Computed values

Formula  Space group  System  Method  Computed band gap [eV]  observed
Na2IrN  Cmcm  -  r²SCANh  0.43  -
K8Zn4Ge4O15(O2)  P21  -  hybrid DFT (HSE06)  4.62  -
rhombohedral Be32NiTe32  R3m, no. 160  -  hybrid DFT (HSE06)  2.09  -
trigonal LaLiTe2  P3m1, no. 156  -  hybrid DFT (HSE06)  2.29  -
orthorhombic Lu2Se4Sr  Pnma, no. 62  -  hybrid DFT (HSE06)  2.17  -
cubic Cu3LaNi4O12  Im-3, no. 204  -  DFT (r2SCAN)  0.00  -
cubic K2Mo3Te4  Pm-3m, no. 221  -  hybrid DFT (HSE06)  1.03  -
rhombohedral AgCu3I4  R3m, no. 160  -  HSE06 with spin-orbit coupling  2.23  -
monoclinic Ca5Mn2N6  Pm, no. 6  -  hybrid DFT (HSE06)  1.76  -
triclinic Ag4Al4SnTe16Zn7  P1, no. 1  nonmagnetic calculation  HSEsol  1.06  -
Li3Ba5Ag2Te5F5  P-4  -  DD-r²SCANH with spin-orbit coupling  3.52  -
AcSBr  P21/c  -  hybrid DFT (HSE06)  4.12  -
trigonal GeSi  P-3m1, no. 164  -  HSE06 with spin-orbit coupling  0.65  Si0.5Ge0.5 (alloy, amorphous): optical gap 1.45 eV (film, hydrogenated a-Si,Ge:H, about 50 at.% Ge, glow discharge, Tauc plot)
orthorhombic GeO6Sr2Zr  Pnma, no. 62  -  hybrid DFT (HSE06)  5.24  -
Cu2In2Se3S  C2  -  HSE06 with spin-orbit coupling  0.82  CuInS0.5Se1.5 (alloy, I-42d): band gap 1.0 eV (film, spray pyrolysis)
rhombohedral AlGaGe2Se2  R3m, no. 160  start: r²SCAN  GW (G₀W₀@r²SCAN)  1.55  -